First-principles data

formula  space group  case  method  remark  result
bismuth gallium sulfide (Bi₃GaS₆)  Cmc2₁, No. 36  bismuth interstitial  r2SCAN+rVV10 with HSE06 band edges  -  transition level above valence band (+3/+1) 1.46 eV; transition level below conduction band (+3/+1) 0.68 eV
lanthanum selenide (LaSe₂)  P2₁/c, No. 14  bromine incorporated on the selenium sublattice, 4e site (0.13, 0.74, 0.13)  r2SCAN+rVV10 with HSE06 band edges  further charges may be stable  transition level above valence band (+1/0) 0.67 eV; transition level below conduction band (+1/0) 0.01 eV
ZnCdSi₂P₄  I4̄, No. 82  oxygen incorporated on the phosphorus sublattice  r2SCAN with HSE06 band edges  -  transition level above valence band (+1/-1) 1.55 eV; transition level below conduction band (+1/-1) 0.58 eV
Zn2TiO4  P4322  Ti vacancy  r2SCAN with HSE06 band edges  further charges may be stable  transition level above valence band (+1/0) 1.17 eV; transition level below conduction band (+1/0) 2.99 eV; transition level above valence band (0/-1) 1.26 eV; transition level below conduction band (0/-1) 2.90 eV; transition level above valence band (-1/-2) 1.69 eV; transition level below conduction band (-1/-2) 2.48 eV
nickel scandium oxide (Ni₂Sc₂O₇)  Fd3̄m, No. 227  scandium interstitial  r2SCAN with HSE06 band edges  -  transition level above valence band (+3/+2) 1.62 eV; transition level below conduction band (+3/+2) 0.39 eV
Sn2O(CN2)  Pccn  O vacancy  r2SCAN with HSE06 band edges  further charges may be stable  transition level above valence band (+2/+1) 0.40 eV; transition level below conduction band (+2/+1) 1.60 eV; transition level above valence band (+1/0) 0.58 eV; transition level below conduction band (+1/0) 1.42 eV
2H-MoS₂  -  antimony incorporated on the sulfur sublattice  r2SCAN+rVV10 with HSE06 band edges  -  transition level above valence band (0/-1) 0.09 eV
MgCN₂  P6₃/mmc, No. 194  lithium incorporated on the magnesium sublattice  r2SCAN with HSE06 band edges  further charges may be stable  transition level above valence band (0/-1) 1.01 eV; transition level below conduction band (0/-1) 3.96 eV
4H-SiC  -  complex of a fluorine interstitial defect and a carbon interstitial  DFT-HSE06  the host may rearrange around C_i–F_i(+1); the host may rearrange around C_i–F_i(0)  transition level above valence band (+1/0) 1.75 eV; transition level below conduction band (+1/0) 1.39 eV
Ac₃Si₂S₈I  C2/c, No. 15  silicon-site vacancy  r2SCAN+rVV10 with HSE06 band edges  further charges may be stable  transition level above valence band (-2/-4) 2.57 eV; transition level below conduction band (-2/-4) 1.43 eV
In₂TeO₆  P321, No. 150  hydrogen interstitial defect  r2SCAN with HSE06 band edges  -  transition level above valence band (+1/0) 3.06 eV; transition level below conduction band (+1/0) 0.02 eV
silver mercury gallium sulfide (AgHg₂GaS₄)  I4̄2m, No. 121  fluorine incorporated on the sulfur sublattice  DFT-HSE06  -  transition level above valence band (+1/0) 1.19 eV; transition level below conduction band (+1/0) 0.00 eV
ZnCd₂Se₂S  Cmc2₁, No. 36  fluorine incorporated on the selenium sublattice  DFT-HSE06  -  transition level above valence band (+1/-1) 1.85 eV; transition level below conduction band (+1/-1) 0.17 eV
HP2-SiS₂  -  fluorine incorporated on the sulfur sublattice, 4e site (0.41, 0.14, 0.58)  r2SCAN with HSE06 band edges  -  transition level above valence band (+1/0) 1.88 eV; transition level below conduction band (+1/0) 1.98 eV; transition level above valence band (0/-1) 2.76 eV; transition level below conduction band (0/-1) 1.10 eV
barium magnesium fluoride (Ba₂Mg₃F₁₀)  C2/m, No. 12  potassium incorporated on the barium sublattice, on the 4i (0.11, 0, 0.72) site  r2SCAN with HSE06 band edges  further charges may be stable  transition level above valence band (0/-1) 2.53 eV; transition level below conduction band (0/-1) 6.96 eV
Sn(PF6)F  P1  interstitial F  r2SCAN+rVV10 with HSE06 band edges  -  transition level above valence band (+1/-1) 2.77 eV; transition level below conduction band (+1/-1) 3.48 eV
lanthanum zinc titanium oxide (La₂ZnTiO₆)  P2₁/c, No. 14  oxygen-site vacancy, 4e site (0.34, 0.22, 0.04)  r2SCAN with HSE06 band edges  -  transition level above valence band (+2/+1) 3.15 eV; transition level below conduction band (+2/+1) 1.54 eV; transition level above valence band (+1/0) 3.26 eV; transition level below conduction band (+1/0) 1.43 eV; transition level above valence band (0/-1) 4.03 eV; transition level below conduction band (0/-1) 0.66 eV
Zn₄B₆O₁₃  I4̄3m, No. 217  lithium incorporated on the zinc sublattice  r2SCAN with HSE06 band edges  further charges may be stable  transition level above valence band (0/-1) 1.60 eV; transition level below conduction band (0/-1) 3.87 eV
orthorhombic MgSiN2  Pna21  Si vacancy  DFT-HSE06  -  transition level above valence band (-3/-4) 4.24 eV; transition level below conduction band (-3/-4) 1.29 eV
cinnabar (HgS)  P3221  Li on Hg's site  r2SCAN+rVV10 with HSE06 band edges  further charges may be stable  transition level above valence band (+1/0) 0.40 eV; transition level below conduction band (+1/0) 1.81 eV; transition level above valence band (0/-1) 0.41 eV; transition level below conduction band (0/-1) 1.80 eV
MoErO₄F  P2₁/c, No. 14  cobalt incorporated on the molybdenum sublattice  DFT-HSE06  4f levels left out  transition level above valence band (-2/-3) 4.04 eV; transition level below conduction band (-2/-3) 1.20 eV
barium copper oxide (BaCu₂O₂)  I4₁/amd, No. 141  dysprosium incorporated on the copper sublattice  DFT-HSE06  further charges may be stable; 4f levels left out  transition level above valence band (+2/+1) 1.61 eV; transition level below conduction band (+2/+1) 0.97 eV; transition level above valence band (+1/0) 2.08 eV; transition level below conduction band (+1/0) 0.51 eV
moganite (SiO₂)  C2/c, No. 15  carbon incorporated on the oxygen sublattice, crystallographic site 8f, atomic coordinates (0.21, 0.43, 0.69)  r2SCAN with HSE06 band edges  further charges may be stable  transition level above valence band (+4/+2) 1.09 eV; transition level below conduction band (+4/+2) 6.68 eV; transition level above valence band (+2/0) 1.47 eV; transition level below conduction band (+2/0) 6.30 eV; transition level above valence band (0/-1) 5.03 eV; transition level below conduction band (0/-1) 2.74 eV
C  Fd-3m  Ge on C's site next to Si on C's site  DFT-r2SCAN  -  transition level above valence band (+1/0) 0.07 eV